cubic Y2O3 (Ia-3), Si on Y's site next to a vacancy of O, charge +1, on the Y site with 6 O at 2.25 to 2.33 Å, atom: Y with 5 O at 2.20 to 2.29 Å, 2.4 Å from the defect by r²SCAN ΔSCF (remark: such values missed their lab check, which had only other elements) => Y 3d XPS chemical shift vs. the equivalent site in the defect-free crystal 0.37 eV, Y 3d core-level shift with respect to the site-averaged pristine bulk value 0.34 eV, Y 3d initial-state CLS vs. the equivalent site in defect-free bulk 0.58 eV, final-state relaxation contribution to the Y 3d BE shift from the perfect-lattice value at the same site -0.21 eV
wurtzite aluminum nitride, Y at the Al position complexed with a H interstitial defect, charge +1, atom: Y with 5 N at 2.15 to 2.88 Å, part of the defect by PBEsol ΔSCF on r²SCAN geometries (remark: such values missed their lab check, which had only other elements) => Y 3d binding energy minus that of yttrium substituting for aluminum in charge state 0 1.04 eV
alpha-aluminum oxide, F at the O position complexed with Y at the Al position, charge -1, atom: Y with 6 O at 2.11 to 3.01 Å and 1 F at 2.14 Å, part of the defect by HSE06 ΔSCF on r²SCAN geometries (remark: such values missed their lab check, which had only other elements) => Y 3d binding energy minus that of yttrium substituting for aluminum in charge state 0 -1.26 eV